DFT results

## Sc2Ni2Zn (Immm)
r2SCAN meta-GGA results
electronic density of states near the Fermi level (within about 0.2 eV): 0.599 states/eV per atom

## HfMoN₂ (Pnma), (100)-oriented surface, 5.4 Å film
DFT (PBEsol) results
electronic density of states near the Fermi level (within about 0.2 eV): 0.485 states/eV per atom